Simulation summary

* bixbyite diindium trioxide, cobalt substitutional on indium, S6-symmetric In site, q = +1, 1 unpaired electron(s): r2SCAN on-site force constant of Co (softest direction) 18.4 eV/Å², on-site force constant of Co (intermediate direction) 25.5 eV/Å², on-site force constant of Co (stiffest direction) 25.5 eV/Å²